{"compound": "clean NiAl(110) surface", "system": "reaction Hf(NMe2)4 → C8H23HfN4* + H* (by C-H scission; Hf(NMe2)4 = tetrakis(dimethylamido)hafnium) at a full inhibitor layer of butanethiol (bound by BuSH → C4H9S* + ½ H2; 6.5 per nm²), 0.92 nm² cell", "method": "optB88-vdW//r2SCAN+rVV10", "remark": "not checked against measurements; a surface atom is drawn up, over an unknown barrier; crowded by its periodic images; from a constrained structure, not a true saddle; the inhibitors move aside, over an unknown barrier", "activation barrier relative to the adsorbed state [eV]": 6.83}
{"compound": "NH2- and H-passivated Si(100)-(2×1) with one of each on every dimer and the NH2 groups lined up on a single side of the row", "system": "reaction N-H* + RuCp2 → N-Ru(C5H5)* + CpH (RuCp2 = bis(cyclopentadienyl)ruthenium), 1.18 nm² cell", "method": "HSE06-D3(BJ)//r2SCAN+rVV10", "remark": "r2SCAN+rVV10 missed its lab check on barriers; a higher saddle may lie on the way", "activation barrier relative to the adsorbed state [eV]": 2.49, "transition-state energy relative to the separated reactants [eV]": 1.77}
{"compound": "clean W(110)", "system": "reaction C11H19O2* + H2 → Hthd + H* at a full inhibitor layer of 2,2,6,6-tetramethyl-3,5-heptanedione (enol) (bound by Hthd → C11H19O2* + ½ H2; 1.3 per nm²), 1.48 nm² cell", "method": "RPBE//r2SCAN+rVV10", "remark": "r2SCAN+rVV10 missed its lab check on layers' densities and losses", "activation barrier relative to the adsorbed state [eV]": 0.79, "transition-state energy relative to the separated reactants [eV]": 0.82, "largest barrier from any local minimum along the path [eV]": 1.80, "ΔE_rxn (separated reactants → adsorbed products) [eV]": 0.36, "ΔE_rxn (separated reactants → separated products) [eV]": -0.36, "product desorption energy [eV]": -0.72}
{"compound": "amorphous WO3 with 4.1 OH per nm² (a model of tungsten's native oxide), carrying the product of O-H* + Ru(EtCp)(dmpd) → O-Ru(EtCp)* + Hdmpd", "system": "reaction Ru(EtCp)* + H2 → RuH(EtCp)* + H* (with that H on an atom that held the fragment), 1.46 nm² cell", "method": "r2SCAN+rVV10", "remark": "not checked against measurements; one patch of a glass that a learned potential made; the adsorbed and transition states count from slightly different forms of the surface; the precursor's own reaction is doubtful; the reference surface relaxed to a lower form", "activation barrier relative to the adsorbed state [eV]": 1.31}
{"compound": "bare W-terminated (0001) surface of WC", "system": "reaction Ru(dmbd)(CO)3 → Ru(dmbd)(CO)2* + CO* (Ru(dmbd)(CO)3 = tricarbonyl(2,3-dimethylbutadiene)ruthenium), 0.88 nm² cell", "method": "rev-vdW-DF2//r2SCAN+rVV10", "remark": "r2SCAN+rVV10 missed its lab check on barriers; a lower path may exist; other bonds change too", "activation barrier relative to the adsorbed state [eV]": 0.73, "transition-state energy relative to the separated reactants [eV]": -4.44}
{"compound": "clean Ru(0001)", "system": "reaction C5H7N2* + H2 → IMe + H* at a full inhibitor layer of 1,3-dimethylimidazol-2-ylidene (bound by IMe → C5H7N2* + ½ H2; 3.8 per nm²), 1.57 nm² cell", "method": "r2SCAN+rVV10", "remark": "this method missed its lab check on layers' densities and losses; a barrierless path may exist; the saddle may be that of another motion", "activation barrier relative to the adsorbed state [eV]": 0.38, "transition-state energy relative to the separated reactants [eV]": 0.33, "largest barrier from any local minimum along the path [eV]": 0.57}
{"compound": "Cu2O(100) with 5.6 bridging OH per nm² (a model of copper's native oxide), carrying the product of Mo(cht)(CO)3 → Mo(cht)(CO)2* + CO", "system": "reaction Mo(cht)(CO)2* + H2 → Mo(cht)(CO)2(H2) (which leaves the surface), 1.43 nm² cell", "method": "optB88-vdW//r2SCAN+rVV10", "remark": "not checked against measurements; the reference surface relaxed to a lower form", "activation barrier relative to the adsorbed state [eV]": 0.86, "transition-state energy relative to the separated reactants [eV]": 0.74, "ΔE_rxn (separated reactants → adsorbed products) [eV]": 0.29, "ΔE_rxn (separated reactants → separated products) [eV]": 1.12, "product desorption energy [eV]": 0.82}
{"compound": "amorphous Ta2O5 surface with 4.7 OH per nm², after Ru(cymene)(chd) adsorption via H transfer from O-H* to chd, giving O-Ru(cymene)(chd·H)*", "system": "reaction Ru(cymene)(chd·H)* + H2 → RuH(cymene)* + chd·H2, 1.27 nm² cell", "method": "optB88-vdW//r2SCAN+rVV10", "remark": "not checked against measurements; a higher saddle may lie on the way; a lower path may exist; one patch of a glass that a learned potential made; other bonds change too; the saddle may be that of another motion; the slab has a lower form", "activation barrier relative to the adsorbed state [eV]": 1.07, "transition-state energy relative to the separated reactants [eV]": 0.91, "largest barrier from any local minimum along the path [eV]": 1.11}